{"compound": "the reaction SiBr3I* → SiBr3* + I* on Si-terminated TaSi2(10-12)", "method": "harmonic transition-state theory on RPBE//rev-vdW-DF2", "remark": "the reactant is unbound in this method, so this means little", "log10 of the forward rate constant in s⁻¹ (200 °C)": 9.5, "log10 of the forward rate constant in s⁻¹ (300 °C)": 10.1, "log10 of the forward rate constant in s⁻¹ (400 °C)": 10.5}
{"compound": "wurtzite AlN doped with 25% Sc on the cation sites", "system": "(0001)-oriented film at -1% biaxial strain, single Al36Sc12N48 special quasirandom structure, monodomain", "method": "r2SCAN+rVV10", "remark": "not checked against measurements", "piezoelectric constant e33 [C/m²]": 1.95, "piezoelectric constant e31 [C/m²]": -0.75, "piezoelectric constant e15 [C/m²]": -0.34, "piezoelectric constant e31,f of a clamped film [C/m²]": -1.69}
{"compound": "NH2 adsorbed on bare AlN(10-10)", "system": "coverage 1.08 per nm², intact", "method": "r2SCAN+rVV10", "net Bader charge on the adsorbate [e]": -0.83, "vacuum level shift on adsorption [eV]": -0.53, "magnitude of the adsorbate's Hirshfeld spin moment [μB]": 0.01}
{"compound": "second intermediate in the aqueous oxidation of the Si-H bond of Si(OH)3-H by peracetic acid", "system": "3 further explicit waters, etchant at 1 mol/L, multistep oxidation; at this point: adduct", "method": "ωB97M-V/SMD//B3LYP-D4", "Si-H Wiberg bond order (bond to the leaving group)": 0.80, "intrinsic atomic orbital charge on the central Si [e]": 1.63, "intrinsic atomic orbital charge on the leaving H [e]": -0.24}
{"compound": "thermal ALD of NiSi on Ni/Si-terminated NiSi(111) from Ni(CH2CHCH2)Cp, then SiCl4, then H2", "system": "doses: 10 Pa for 2 s then 100 Pa for 10 s then 100 Pa for 10 s, with 5 s purges", "method": "a mean-field microkinetic model on optB88-vdW//rev-vdW-DF2 (worse than guessing on published processes)", "remark": "this model missed its lab check; the model has no sink for the precursor's carbon, so any that stays limits growth; no growth of NiSi, with solid C favoured; that may be false, as this functional puts deposition too far uphill", "net Ni growth per cycle (100 °C) [atoms/nm²]": 0.00, "net Si growth per cycle (100 °C) [atoms/nm²]": 0.00, "net Ni growth per cycle (400 °C) [atoms/nm²]": 0.057, "net Si growth per cycle (400 °C) [atoms/nm²]": 0.029}
{"compound": "Al5Mo", "space_group": "R-3c", "system": "Al vacancy, special position of multiplicity 18 with point symmetry .2", "method": "PBEsol + dilute-defect thermodynamics with r2SCAN vibrations", "remark": "the same calculation in r2SCAN missed its lab check on diffusion in compounds", "log10 of the equilibrium concentration per lattice site at 400 °C (stoichiometric crystal)": -6.3, "log10 of the equilibrium concentration per lattice site at 400 °C (0.2 at.% excess Al)": -7.0, "log10 of the equilibrium concentration per lattice site at 400 °C (0.2 at.% excess Mo)": -4.3}
{"compound": "Si(110) surface with all other sites capped by H", "system": "band of the antisymmetric B-H stretch of BH2 bonded to Si (one mode per cell) at the reacting site after the step BH3(g) → BH2* + H* (at two bonded surface atoms (bare Si and bare Si)), A_cell = 1.3 nm²", "method": "rev-vdW-DF2", "remark": "the product may have lower forms", "harmonic wavenumber [cm-1]": 2603}
{"compound": "transition state 1 in the aqueous-phase Ga–P scission of the GaP model cluster Ga(OH)2(H2O)-PH2 by HF", "system": "no further explicit waters, etchant at 1 mol/L, a path on which the metal first binds the new group; at this point: Ga-F forms and H transfer", "method": "B3LYP-D4/C-PCM", "Ga-P distance (bond to the leaving group) [Å]": 2.320, "magnitude of the imaginary frequency [cm-1]": 176, "Ga-F distance (forming bond) [Å]": 2.517, "angle between the forming bond and the bond to the leaving group [degrees]": 91}
{"compound": "ordered Hf0.5Zr0.5O2", "space_group": "Pc", "system": "Cu dopant on a Hf site, total magnetic moment 3 μB for q = 0 and 2 μB for q = -1", "method": "r2SCAN + one-dimensional multiphonon theory with HSE06 coupling", "remark": "the same atoms are lower as another defect; the spin is unsure; the host also self-traps holes; from an extrapolated curve; near or past the s-wave limit, so it only shows fast capture; such values missed their lab check badly, and real capture can be far faster", "direct multiphonon capture cross-section at 300 K (hole capture at charge -1) [cm²]": 6e-15}
{"compound": "a free-standing (100) film of 6 cation layers cut from brookite (Pbca) TiO2", "system": "indexed on a 9.2 × 5.4 × 5.1 Å cell, with 1 × (O added as a peroxide) on each face per 28 Å² cell", "method": "r2SCAN+rVV10", "remark": "not checked against measurements", "surface stress along the cell's 5.12 Å edge (positive if tensile) [N/m]": -5.60, "surface stress perpendicular to the cell's 5.12 Å edge (positive if tensile) [N/m]": -0.52, "magnitude of the shear surface stress along the cell's 5.12 Å edge [N/m]": 0.00}
{"compound": "AlMe3 adsorbed on fluorinated MgO(111), with 13.1 bridging F per nm²", "system": "not dissociated, surface concentration 1.09E14 cm-2", "method": "r2SCAN+rVV10", "net Bader charge on the adsorbate [e]": 0.04, "vacuum level shift on adsorption [eV]": 0.36}
{"compound": "alpha-alumina", "system": "diffusion of the F_O-V_O complex, path: the lowest for long-range travel, charge +3", "method": "r2SCAN", "remark": "the pair may not be bound; not checked against measurements", "migration barrier [eV]": 1.55}
{"compound": "amorphous multicomponent oxide with In, Ga and Zn cations in a mole ratio of 2:1:2", "system": "H atom (neighbours Zn at 1.78 Å (which has 4 O), In at 2.18 Å (4 O); nearest O at 2.37 and 2.42 Å) with the most spin in its sphere at an O vacancy holding two H (charge +1; as two H on metals; the missing O was bonded to 3 In and 1 Zn; nearest metals In at 2.0 Å, Zn at 2.1 Å, In at 2.3 Å, In at 2.5 Å and Zn at 3.6 Å)", "method": "HSE06 on r2SCAN geometries", "remark": "a learned potential made the glass; the structure isn't a minimum in HSE06; this form is never the stable one in HSE06", "isotropic ¹H hyperfine coupling [MHz]": 880, "principal ¹H hyperfine value (smallest in size) [MHz]": 877, "principal ¹H hyperfine value (middle in size) [MHz]": 881, "principal ¹H hyperfine value (largest in size) [MHz]": 883}
{"compound": "regular Ga-O bond near the interface of Al2O3 on Ga-terminated GaAs(001)", "system": "0.6 Å into the amorphous Al2O3 from interface 1, the upper cation-terminated (001) face of GaAs against Al2O3, total charge 0, reaction: Ga-O + H2 → Ga-H + H-O", "method": "RPBE + transition-state theory with a kT/h prefactor", "remark": "one path at one site in one model; not checked against measurements", "log10 of the zero-point-corrected forward rate per second (at 125 °C)": 0.7, "log10 of the zero-point-corrected forward rate per second (at 400 °C)": 5.9, "log10 of the zero-point-corrected reverse rate per second (at 125 °C)": 10.0, "log10 of the zero-point-corrected reverse rate per second (at 400 °C)": 11.4}
{"compound": "bare W(110)", "system": "HfCl4 adsorbed on a full inhibitor layer of iodoethane (bound by EtI → C2H4* + I* + ½ H2; 2.7 per nm²), less one molecule per cell,, 1.48 nm² cell, gas at 10 Pa", "method": "transition-state theory on r2SCAN+rVV10", "remark": "not checked against measurements; the inhibitors move aside, over an unknown barrier; the reference layer relaxed to a lower form; with estimated vibrations", "log10 of the equilibrium fractional coverage by the intact molecule, ignoring reactions (250 °C)": 0.0}
{"compound": "amorphous indium gallium oxide (In:Ga = 3:1 in atomic ratio) with interstitial oxygen", "system": "where, in charge state 0, a peroxide bond joins an O bound to Ga (1.90 Å) and In (2.24, 2.45 Å) with an O bound to In (2.18, 2.28 Å), EF at the conduction band bottom, referenced to half the energy of O2", "method": "DD-PBE0", "remark": "a learned potential made the glass; not checked against measurements, and a related check on crystals missed; one site in one model", "formation energy (charge 0) [eV]": 0.88, "formation energy (charge -2) [eV]": -0.86}